compound & system & theory & remark & Fermi contact coupling of 27Al at the atom carrying the most spin, charge state +1 [MHz] \\
\hline
an O vacancy near the interface of amorphous HfO2 on amorphous Al2O3 & 3.0 Å into the amorphous Al2O3 from interface 1, at a site bonded to 3 Al & HSE06 hybrid DFT & one site in one model; this method missed its lab check & 934.4 \\